Compound; System; Method; Remark; Energy change from the stoichiometric interface (relative to N2 and O2 at 0 K, uncorrected) [eV per N replaced]
parallel-plate capacitor of wurtzite-type Al0.67Sc0.33N(0001) with both Al(111) plates grounded; 8 cation planes thick, ordered alloy with zigzag chains of the rarer cation, fcc Al strained to fit the film, abrupt single-domain model, with 1/3 N removed and 1/3 O added for each outermost cation at its top interface, polarized toward the top interface; LDA on r2SCAN+rVV10 geometries; "not checked against measurements; an electrode reconstructed; an electrode reconstructed in the reference capacitor; includes any change in the interface's reconstruction"; -2.55